DFT results

Q: What does PBEsol with the coupling to phonons give for Zr<sub>5</sub>NbC<sub>5</sub> (C2/m)?
A: The electronic heat capacity coefficient γ<sub>el</sub> is 10.38 mJ/(mol K²).